DFT results

harmonic transition-state theory on r²SCAN+rVV10//rev-vdW-DF2 run on dissociation of CH3Br* into CH3* and Br* on Si-terminated hexagonal MoSi2(10-11) (remark: the same calculation in rev-vdW-DF2 missed its lab check on barriers; the surface itself rearranges) finished: log10(k_rev/s⁻¹) at 300 °C, per site at unit coverages = -12.6
LAK on r²SCAN geometries run on amorphous oxide with a metal composition of In:Ga:Zn = 4:2:3, Ga atom (bonded to 5 O at 1.89 to 2.10 Å), defect-free quenched configuration #5 (remark: such values missed their lab check; a learned potential made the glass; the sign means little, as η is near 1) finished: gallium-71 quadrupolar coupling C_Q = 8.6 MHz
r²SCAN+rVV10 run on borosilicate glass (Si30B8O72 model, Si:B = 15:4), reaction Si-O + HF → Si-F + H-O of one molecule with one Si-O bond, IS, molecule beside a single 1.63 Å bond chosen for low E_TS, 4 O around the attacked Si and 2 Si around the leaving O, whose other bond lies at 133° to this one (remark: the glass is a bond-switching model) finished: Bader charge on the attacked Si atom = 3.27 e, Bader charge on the leaving O atom = -1.62 e, atoms-in-molecules (AIM) net charge of the molecule's fluorine = -0.80 e, QTAIM charge of the transferred H atom = 0.76 e
ωB97M-V/SMD//B3LYP-D4 with 12 explicit outer waters run on ionization equilibrium [BF3(OH)]⁻ ⇌ H⁺ + [BOF3]²⁻ in water (remark: this method missed its lab check; the method's mean absolute error on like measurements is 1.6 log units) finished: acid dissociation exponent at 25 °C = 16.0, standard Gibbs energy of reaction (Δ_rG°) at 25 °C = 91.3 kJ mol⁻¹
r²SCAN ΔSCF on r²SCAN+rVV10 geometries run on α-cristobalite SiO2(101) with OSiMe3 and OH coverages of 2.4 and 2.4 nm⁻², C atom (in C5H2F6O2; bonded to H and 2 C) of reacted hexafluoroacetylacetone (enol) (turned into C6H5F6O2 (with CH3 from the slab, on Si)), adsorbed at a surface density of 0.61 × 10¹⁴ per cm² (remark: not checked against measurements; one of several forms of this termination; other products may be lower) finished: C 1s binding energy minus that of C attached to H and 2 C in gas-phase hexafluoroacetylacetone = -2.23 eV, initial-state part of the C 1s shift (relative to C bonded to H and 2 C in gaseous Hhfac) = -1.35 eV, final-state (screening) part of the C 1s shift (relative to C bonded to H and 2 C in gaseous Hhfac) = -0.88 eV
r²SCAN ΔSCF on HSE06 geometries run on HfO2/SiO2 bilayer on (001)-oriented Si0.75Ge0.25 epitaxially strained to the Si lattice, Si atom (bonded to 3 O at 1.62 to 1.67 Å and 1 Si at 2.52 Å; 1.4 Å from the defect's centre; 2.4 Å into the amorphous SiO2 from the Si0.75Ge0.25/SiO2 interface at the channel's upper face) at an O vacancy (charge 0; 2.2 Å into the amorphous SiO2 from the Si0.75Ge0.25/SiO2 interface at the channel's upper face) in a stack (remark: atoms' shifts narrowly missed their lab check; one small model of the interface; the alloy is an ordered stand-in; the frozen core made Si's shifts 12% too large in test molecules; includes this model's interface dipole) finished: Si 2p core-level shift (CLS) from the mean binding energy inside the Si0.75Ge0.25 in the absence of the defect = 3.19 eV
scalar-relativistic Hartree-Fock run on As + I system (two neutral atoms in free space), pair energy minus the sum of the isolated-atom energies, lowest state found (remark: not checked against measurements) finished: interaction energy at a separation of 2.2 Å = -0.028 eV, interaction energy at a separation of 2.4 Å = -0.846 eV
r²SCAN-D4//ωB97X-D3(BJ) run on F-loss channel forming CF3CFCF2CF2CF3⁻ in DEA to gaseous C5F12, parent molecule: perfluoropentane (remark: not checked against measurements) finished: thermodynamic threshold energy at 0 K = 2.16 eV